compound	system	theory	remark	¹⁷O quadrupole coupling C_Q (eQV_zz/h) [MHz]	EFG asymmetry parameter η
amorphous InGaZnO4	O atom (bonded to 1 In, 1 Ga and 2 Zn; 2.91 Å from the defect) at an O vacancy holding two H (charge 0; as two H on metals; the missing O was bonded to 3 In and 1 Zn; nearest metals In at 1.8 Å, Zn at 2.0 Å, In at 2.2 Å, In at 2.6 Å and Ga at 3.5 Å)	r2SCAN	such values missed their lab check; a learned potential made the glass; includes a lasting rearrangement of the glass	3.64	0.40